Computed values

## freestanding (-111)-oriented monoclinic HfO2 (P21/c) thin film with a thickness of 6 cation layers, 2×1 cell, bare, doped with 2 Al for Hf and 1 O vacancy per 87 Å² cell, dopants in the second cation layer
PBEsol on r2SCAN+rVV10 geometries results
remark: the same calculation in r2SCAN+rVV10 missed its lab check
E_seg (referenced to the film center, negative if favorable): -0.195 eV per Al

## unsupported (101) nanosheet comprising 6 cationic layers of t-ZrO2 (P42/nmc), indexed on a 3.6 × 3.6 × 5.2 Å cell, bare, doped with 2 Al for Zr and 1 O vacancy per 45 Å² cell, dopants in the outermost cation layer
one-shot HSE06 on r2SCAN+rVV10 orbitals and geometries results
remark: the same calculation in r2SCAN+rVV10 missed its lab check; the doped film is only metastable with the dopants in the middle
E_seg (referenced to the film center, negative if favorable): -0.677 eV per Al